The (001) face of titanium niobium germanide (TiNb<sub>2</sub>Ge<sub>6</sub>) (C222, orthorhombic) (6.8-Å-thick slab) was studied in HISS, where its density of states N(E) averaged over approximately E<sub>F</sub> ± 0.2 eV equals 0.686 states/eV per atom. The (10-10) face of intermetallic Ti<sub>2</sub>PtAl<sub>3</sub> (P6<sub>3</sub>/mmc, hexagonal) (4.5-Å-thick slab) was studied in HSE06, where its density of states N(E) averaged over approximately E<sub>F</sub> ± 0.2 eV equals 0.340 states/eV per atom, its degree of spin polarisation around E<sub>F</sub> equals -23.66 % and its largest local spin magnetic moment μ<sub>spin</sub> equals 1.077 Bohr magnetons. intermetallic VMo<sub>8</sub> (I4/mmm, tetragonal) was studied in LDA (VWN), where its density of states N(E) averaged over approximately E<sub>F</sub> ± 0.2 eV equals 0.568 states/eV per atom. Within PBEsol, the (110) face of hafnium aluminum carbide (HfAlC<sub>2</sub>) (P4/mmm, tetragonal) (9.0-Å-thick slab) (remark: doubtful) is found to have a density of states N(E) averaged over approximately E<sub>F</sub> ± 0.2 eV of 0.568 states/eV per atom.